Computed values

Nb2W2S5Se3 [P3m1] was studied in PBE+D3(BJ), where its density of states within about 0.4 eV of the Fermi level equals 0.368 states/eV per atom.

NbW<sub>2</sub>TaC<sub>3</sub> [Cm] was studied in r2SCAN, where its density of states within about 0.4 eV of the Fermi level equals 0.379 states/eV per atom and its energy of mixing from Ta3NbC3 and W3NbC3 in the R3m structure equals 9.721 meV/atom.

Within PBE+D3, a neutral Li vacancy in β-LiPb [Pm-3m] (32-atom cell) is found to have a density of states within about 0.4 eV of the Fermi level of 0.366 states/eV per atom.

Cu<sub>5</sub>Ni<sub>3</sub>Co<sub>4</sub> [Pmm2] was studied in PBE, where its density of states within about 0.4 eV of the Fermi level equals 1.034 states/eV per atom, its spin polarisation near the Fermi level equals -61.20 % and its largest spin moment on one atom equals 1.742 μB.

Within PBEsol, WSn<sub>3</sub>O<sub>8</sub> [Immm] is found to have a density of states within about 0.4 eV of the Fermi level of 0.229 states/eV per atom, a shear modulus (Hill average) of 81.23 GPa, a Young's modulus (Hill average) of 208.8 GPa, a highest zone-centre vibration of the computed cell of 674.8 cm⁻¹, a Poisson's ratio (Hill average) of 0.285 and a longitudinal speed of sound in a polycrystal of 5.989 km/s.

The point defect Ta<sub>W</sub> (site 2 of 3) in MoW<sub>5</sub> [Cmmm] (x_Ta = 20%) was studied in PBE, where its density of states within about 0.4 eV of the Fermi level equals 0.463 states/eV per atom.

Within PBEsol, a neutral Mg-on-Ga antisite in MgGa3 [P63/mmc] (24-atom cell) (remark: doubtful) is found to have a density of states within about 0.4 eV of the Fermi level of 0.398 states/eV per atom.

Within PBE, the point defect Ge<sub>In</sub> in fcc In (sublattice concentration 1/27) is found to have a density of states within about 0.4 eV of the Fermi level of 0.454 states/eV per atom.

Within PBE, the neutral point defect V<sub>Cu</sub> in InCuAu<sub>2</sub> [P4/mmm] (biaxially strained by +1% in the (001) plane, cell of 32 atoms) is found to have a density of states within about 0.4 eV of the Fermi level of 0.305 states/eV per atom.

AlV<sub>4</sub>C<sub>3</sub> MAX phase was studied in r2SCAN, where its density of states within about 0.4 eV of the Fermi level equals 0.393 states/eV per atom.

Within r²SCAN+rVV10, the point defect I<sub>Te</sub> (site 1 of 4) in WTe<sub>2</sub> [Pmn2<sub>1</sub>] (x_I = 12.5%) is found to have a density of states within about 0.4 eV of the Fermi level of 0.271 states/eV per atom.

Within revTPSS, the neutral point defect V<sub>Hf</sub> in ZrHfSe<sub>3</sub>Te [P3m1] (24-atom supercell) is found to have a density of states within about 0.4 eV of the Fermi level of 0.232 states/eV per atom.

The neutral point defect V<sub>Ag</sub> in InAgAu<sub>3</sub> [P3m1] (30-atom supercell) was studied in LDA, where its density of states within about 0.4 eV of the Fermi level equals 0.306 states/eV per atom.

Within r2SCAN, Zr substituting for Th in ThOs2B2 [Fddd] (1 in 6) is found to have a density of states within about 0.4 eV of the Fermi level of 0.330 states/eV per atom.

Cd5ZnP2BiAs [Amm2] was studied in PBE+D3, where its density of states within about 0.4 eV of the Fermi level equals 0.120 states/eV per atom.

Within PBEsol, RuCo<sub>5</sub>Lu<sub>2</sub>B<sub>4</sub> [Cmmm] is found to have a density of states within about 0.4 eV of the Fermi level of 0.590 states/eV per atom and an energy of mixing from LuCo3B2 and LuRu3B2 in the P6/mmm structure of 17.64 meV/atom.